Calculated properties

protolytic elimination of CH<sub>3</sub>OH from Hf(CH<sub>3</sub>O)<sub>3</sub>(NH<sub>2</sub>) + NH<sub>3</sub> to form Hf(CH<sub>3</sub>O)<sub>2</sub>(NH<sub>2</sub>)<sub>2</sub> in the gas phase
functional: PBE0-D3(BJ)//ωB97X-D3(BJ)
remark: the same calculation in ωB97M-V missed its lab check on activation energies; the saddle lies below the separated products
activation enthalpy at 298 K relative to the separated reactants on the singlet surface: 18.9 kJ/mol

α-SnO, defect pair of F substituting for O and interstitial H, charge 0, atom: O with 4 Sn at 2.20 to 2.30 Å and 1 F at 2.80 Å, 2.6 Å from the defect
functional: r2SCAN ΔSCF
remark: such values missed their lab check
O 1s BE shift vs. pristine crystal: 0.01 eV
initial-state term of ΔE<sub>B</sub>(O 1s) (defective minus perfect crystal): 0.10 eV
final-state relaxation contribution to the O 1s BE shift from the perfect-lattice value: -0.09 eV

rutile GeO2 in P42/mnm, N on O's site next to N on O's site, charge -1, spin 1/2, about C1 symmetry, nucleus: O with 3 Ge at 1.86 to 2.00 Å, 2.68 Å from the atom with the most spin
functional: r2SCAN on HSE06 geometries
remark: in a test radical the isotropic part was over 25% off the all-electron value
isotropic ¹⁷O HFCC: -3.18 MHz
electron–nuclear dipolar coupling constant T for ¹⁷O (A∥ = A<sub>iso</sub> + 2T): -2.86 MHz

Au at the Σ11 (332)[1-10] symmetric tilt grain boundary in bcc Mo, one solute atom per 0.93 nm²
functional: RPBE
remark: only its sign in r2SCAN was checked against measurements
ΔW<sub>sep</sub> per solute atom (Rice-Wang), solute at the most stable site of either fracture surface, negative for embrittlement: -0.95 eV

zinc-doped Hf<sub>0.5</sub>Zr<sub>0.5</sub>O<sub>2</sub> in the polar Pca2_1 phase, Zn on 3.12% of cation sites with compensating V_O on 1.56% of O sites, (001) film, ε<sub>xx</sub> = ε<sub>yy</sub> = -2%, single SQS cell (Zr<sub>16</sub>Hf<sub>15</sub>ZnO<sub>63</sub>), lowest unconstrained switching pathway found, 32 f.u. switched
functional: r2SCAN+rVV10
V<sub>TS</sub> per cation: 32.65 Å³
computed band gap E<sub>g</sub> (at the transition state): 4.09 eV

polar orthorhombic (Pca21) Hf0.5Zr0.5O2 with Y on 6.25% of the cation sites and H on 3.12% of the anion sites, stress-free, one quasi-random Hf15Zr15Y2O62H2 cell
functional: LDA
average clamped static dielectric constant: 22.6
ε<sub>a</sub> at fixed strain (static, long axis): 19.7
static dielectric constant along b at fixed strain: 24.2
low-frequency dielectric constant along [001], the polar axis, at constant strain: 23.9

siloxane-terminated α-quartz SiO<sub>2</sub>(0001) surface, surface Si atom (bonded to 3 O, and to N of the adsorbate; 0.5 Å below the adsorbate-free surface's top heavy atom) beside the adsorbed product of the step Hf(NEtMe)4 → Hf(NEtMe)3* + NEtMe*, adsorbed at an areal density of 0.70/nm²
functional: r2SCAN ΔSCF on r2SCAN+rVV10 geometries
remark: its lab check passed, but had no case like this; the product may have lower forms; less sure, as electrons probably drifted into a level that the hole pulls down
Si 2p3/2 binding energy (referenced to the vacuum level of the adsorbate-free surface, calibrated to one measured line): 109.25 eV
ΔE<sub>B</sub>(Si 2p3/2) relative to the substrate line: 0.27 eV
core-hole screening contribution to the Si 2p3/2 BE shift relative to the substrate signal: -0.38 eV

amorphous Ga-Zn mixed oxide with a molar Ga-to-Zn ratio of 1:1, O atom (bonded to 1 Ga and 3 Zn at 1.88 to 2.10 Å), quenched sample no. 4, free of defects
functional: HSE06 on r2SCAN geometries
remark: such values missed their lab check; a learned potential made the glass
C_Q (e²qQ/h) of ¹⁷O: 2.07 MHz

Cu(hfac)(vtms) adsorbed on Al-terminated θ-CuAl2(001) precovered with 1.6 CH3CH(CH2)CH3 per nm², 1.83 nm² cell, hfac: hexafluoroacetylacetonate, vtms: vinyltrimethylsilane, SiC5H12
functional: rev-vdW-DF2
remark: the layer has a lower arrangement that the search missed
shortest Cu–Al bond length between adsorbate and surface: 2.43 Å
shortest O–Al bond length between adsorbate and surface: 1.80 Å
shortest C–Al bond length between adsorbate and surface: 2.18 Å
length of the longest Cu-C bond within the adsorbed species: 2.10 Å
maximum C-C bond length within the adsorbate: 1.53 Å
length of the longest C-Si bond within the adsorbed species: 1.89 Å

single-layer TiOI<sub>2</sub> with the NbOI<sub>2</sub>-type structure, relaxed from a polar start
functional: r²SCAN
remark: not checked against measurements
repeat distance along the metal-oxygen chains: 3.837 Å
halogen-bridged lattice constant: 7.868 Å
vertical centre-to-centre distance between the highest and lowest atoms: 3.98 Å
metal dimerization d<sub>long</sub> − d<sub>short</sub> across the halogen bridges: 0.000 Å
in-plane 2D polarization: 196 pC/m
effective charge per metal atom averaged over the polar displacement: 8.3 e

gaseous ScCl3(thf), name: trichloro(tetrahydrofuran)scandium
functional: ωB97X-D3(BJ)
net atomic charge of scandium in the Hirshfeld scheme: 0.47 e
least positive Hirshfeld partial charge among the chlorine atoms: -0.28 e
most positive Cl net atomic charge by Hirshfeld partitioning: -0.27 e
HPA charge on the THF ligand: 0.35 e

amorphous Ga-Zn mixed oxide with a molar Ga-to-Zn ratio of 1:2, O atom (bonded to 1 Ga and 3 Zn; 3.04 Å from the defect) at an O vacancy (charge 0; the missing O was bonded to 1 Ga and 3 Zn; nearest metals Zn at 1.6 Å, Zn at 1.7 Å, Ga at 1.8 Å, Zn at 2.3 Å and Zn at 3.5 Å)
functional: LAK on r2SCAN geometries
remark: such values missed their lab check; a learned potential made the glass
C_Q (e²qQ/h) of ¹⁷O: 3.31 MHz

the aqueous cleavage of the Zn-Se bond of Zn(OH)(H2O)2-SeH (a cluster model of ZnSe) by HF, 3 further explicit waters, etchant at 1 mol/L, a path on which the metal first binds the new group
functional: B3LYP-D4/C-PCM
remark: this method missed its lab check; the metal has fewer neighbors than in many solids, so may react far more easily than its film; the metal may hold too few waters; ωB97M-V's barriers on metals are below measured ones
Gibbs free energy rise ΔG (25 °C, between the two barrier-defining points of ωB97M-V): 62.4 kJ/mol

wurtzite GaN in #186, defect pair of Be substituting for Ga and Be substituting for Ga, charge -1, spin 1/2, about Cs symmetry, nucleus: Ga with 4 N at 1.95 Å, 5.13 Å from the atom with the most spin
functional: r2SCAN on HSE06 geometries
remark: the isotropic part lacks core polarization; in a test radical the isotropic part was over 25% off the all-electron value
gallium-69 contact hyperfine constant: 2.58 MHz
Ga-69 dipolar hyperfine constant A<sub>dip</sub> (A∥ = A<sub>iso</sub> + 2A_dip): 1.59 MHz

bare α-Al2O3(0001), surface Al atom (bonded to 3 O, and to F of the adsorbate; 0.3 Å above the adsorbate-free surface's top heavy atom; one of 3 alike) beside intact adsorbed TiF4, coverage 0.73 per nm²
functional: HSE06 ΔSCF on r2SCAN+rVV10 geometries
remark: its lab check passed, but had no case like this; partly dissociated, with a bond stretched by over 18%; its calibration, in a metal, may not carry over
Al 2p3/2 binding energy (referenced to the vacuum level of the adsorbate-free surface, calibrated to one measured line): 79.11 eV

surface reaction MoBr<sub>4</sub>* + SiI<sub>3</sub>* → MoBr<sub>3</sub>* + SiBrI<sub>3</sub>* on an Si-terminated (10-11) slab of hexagonal MoSi<sub>2</sub>
functional: optB88-vdW//rev-vdW-DF2
remark: the same calculation in rev-vdW-DF2 missed its lab check; the surface itself rearranges; an adsorbate has partly split; close to its periodic image, so may depend on the cell's size; the path's real top is probably higher; only an estimate, as no saddle converged; further bonds break past the saddle
barrier height from the separately adsorbed reactants: 0.93 eV

reaction Ir(CH2CHCHCH2)(Cp)* + H* → Ir(CH2CHCHCH2)* + CpH* on Ir(211) precovered with 5.5 H per nm², 1.82 nm² of surface per periodic cell
functional: harmonic transition-state theory on optB88-vdW//rev-vdW-DF2
remark: the same calculation in rev-vdW-DF2 missed its lab check on clean surfaces' barriers; the barrier may be far too high, as the path may not begin at the reactant's lowest pose; the barrier may be too low, as DFT didn't follow the whole path; a lower path may have been missed; DFT didn't follow the whole path; the saddle is mainly another motion than the bond's breaking; may be too fast, as any rise to the separated fragments isn't counted
common logarithm of the rate constant of the forward reaction in s⁻¹ per site, at 200 °C and unit coverages: -11.3
common logarithm of the rate constant of the forward reaction in s⁻¹ per site, at 300 °C and unit coverages: -7.1
common logarithm of the rate constant of the forward reaction in s⁻¹ per site, at 400 °C and unit coverages: -4.2

cubic Nb in #229, Cr<sub>i</sub> migration
functional: r²SCAN
remark: not checked against measurements
highest saddle-point energy along the Cr diffusion path relative to bulk Cr: 3.31 eV

aqueous-phase [Te(H<sub>3</sub>SiO<sub>4</sub>)(OH)<sub>3</sub>(H<sub>2</sub>O)], square pyramidal, singlet, ligand bound by 1 O, protonated at O ×3; ligand, in any protonation state: silicate
functional: B3LYP-D4/C-PCM with 12 explicit outer waters
mean coordination bond length ⟨Te–O_lig⟩: 2.095 Å
average Te–OH bond length: 2.004 Å
average Te–O<sub>w</sub> bond distance: 2.789 Å
H-bond count with outer waters (solute as donor): 6
no. of H-bonds accepted from outer H₂O: 5

amorphous 3:1:1 indium-gallium-zinc oxide, O atom (bonded to 4 In at 2.13 to 2.59 Å), quenched sample no. 8, free of defects
functional: HSE06 on r2SCAN geometries
remark: such values missed their lab check; a learned potential made the glass
C_Q (e²qQ/h) of ¹⁷O: 4.53 MHz

the gas-phase dissociative ionization e⁻ + AlMe2(acac) → AlMe2⁺ + acac + 2 e⁻, acac: acetylacetonato
functional: CCSD(T)//ωB97X-D3(BJ)
remark: not checked against measurements
thermochemical onset at 0 K: 12.12 eV

sinoite (Si<sub>2</sub>ON<sub>2</sub>), P substituting for Si, μ<sub>i</sub> = μ<sub>i</sub>(pure element) for every species
functional: HSE06
remark: not checked against measurements
formation energy at the VBM for charge state -3: 20.69 eV

intermediate of the gas-phase ligand exchange Ru(acac)3 + BH3 → RuH(acac)2 + BH2OC(CH3)(CHC(CH3)(O)), doublet, with both the old and the new bonds; acac: acetylacetonate
functional: ωB97X-D3(BJ)
Ru-O bond length (bond that breaks during the reaction): 2.02 Å
Mayer bond index of the Ru-O bond that the reaction cleaves: 0.49
B-H bond length (bond that breaks during the reaction): 1.30 Å
Mayer bond index of the B-H bond that the reaction cleaves: 0.56
r_Ru–H (bond formed during the reaction): 1.68 Å
ruthenium-hydrogen bond order from Mayer analysis for the bond that the reaction forms: 0.43

the transition state of the gas-phase ligand exchange SnH3(CH3) + SiH4 → SnH4 + SiH3CH3, singlet path
functional: ωB97X-D3(BJ)
interatomic distance R(Si-C) of the incipient bond: 2.17 Å
MBO(Si···C) for the bond being formed: 0.60

amorphous In-Ga mixed oxide with a molar In-to-Ga ratio of 2:1, O atom (bonded to 3 In and 1 Ga; 2.75 Å from the defect) at an O vacancy holding two H (charge 0; as two H on metals; the missing O was bonded to 4 In; nearest metals In at 2.2 Å, In at 2.2 Å, In at 2.3 Å, In at 2.4 Å and Ga at 3.7 Å)
functional: HSE06 on r2SCAN geometries
remark: such values missed their lab check; a learned potential made the glass
C_Q (e²qQ/h) of ¹⁷O: -2.85 MHz

Si(111), with one CH3 on each top Si atom, band of the Si-C stretch of CH3 bonded to Si (9 modes per cell), 1.2 nm² cell
functional: PBEsol
remark: not checked against measurements; rough, from few k-points
sum of the two in-plane components of the infrared intensity per cell: 0.5 km/mol

4H-SiC in #186, defect pair of B substituting for Si and interstitial O, 4H polytype, charge 0, C1 but nearly Cs symmetry, local vibrational mode: the 3rd highest of 3
functional: HSE06 at r2SCAN's lattice
remark: may lie within the host's longitudinal optical band
harmonic frequency ω: 1027 1/cm

additional zirconium atom in the amorphous W<sub>64</sub>B<sub>20</sub>N<sub>16</sub> matrix, seeded in the largest open-volume sites and relaxed, site-averaged
functional: r²SCAN
remark: a learned potential made the glass
Bader charge of Zr at the saddle point of the lowest-barrier hop: 1.61 e
volume enclosed by the zero-flux surfaces around Zr at the lowest-barrier hop's saddle point: 12.3 Å³
on-site magnetic moment of zirconium at the saddle point of the lowest-activation-energy hop: 0 μ_B
nearest-neighbour distance of Zr at the saddle point of the lowest-barrier hop: 2.18 Å

MgO in Fm-3m, N on O's site next to interstitial H, charge +1, spin 1/2, about Cs symmetry, nucleus: O with 6 Mg at 2.10 to 2.12 Å, 2.96 Å from the atom with the most spin, mean of 2 alike
functional: r2SCAN on HSE06 geometries
remark: in a test radical the isotropic part was over 25% off the all-electron value
isotropic ¹⁷O HFCC: -1.33 MHz
electron–nuclear dipolar coupling constant T for ¹⁷O (A∥ = A<sub>iso</sub> + 2T): -2.78 MHz

Sb<sub>2</sub>Te<sub>3</sub>, Sb primary knock-on atom (PKA), tetradymite, 140-atom cell, T = 0 K, lattice relaxed with r2SCAN+rVV10, knock-on atom with 6 Te neighbours, direction about 3° from pointing straight away from one of them, 3° from pointing straight at a bonded neighbour, 127° to the c axis, 0.2 Å miss distance from the Te atom 3.2 Å ahead, one MD trajectory, recoil energy 22.6 eV
functional: RPBE on r2SCAN geometries
remark: not checked against measurements
stored energy of the relaxed damage: 2.88 eV

zinc-blende GaSb in F-43m, Be on Ga's site next to a vacancy of Sb, charge 0, Cs symmetry, local vibrational mode: the 3rd highest of 3
functional: HSE06 at r2SCAN's lattice
harmonic mode frequency ω (64-site supercell, Brillouin zone sampled at one point): 268 1/cm

amorphous 1:2:1 indium-gallium-zinc oxide, O atom (bonded to 1 In and 2 Ga; 3.39 Å from the defect) at interstitial H (charge -1; as a hydroxyl; nearest metals Zn at 2.5 Å, Zn at 2.5 Å, Ga at 2.6 Å, Ga at 2.6 Å and Ga at 2.9 Å)
functional: r²SCAN
remark: not checked against measurements; a learned potential made the glass; metals trap two of the electrons, and in HSE06 such forms are almost never as stable as charge +1; includes a lasting rearrangement of the glass; without the cell's charged background, about 0.2 eV higher per unit of positive charge; with the core hole its sign may differ
O 1s XPS binding energy shift (initial-state approximation) referenced to the mean of all O sites in the defect-free film: -0.23 eV
initial-state O 1s core-level shift (CLS) from the same atom's binding energy in the pristine structure: 0.23 eV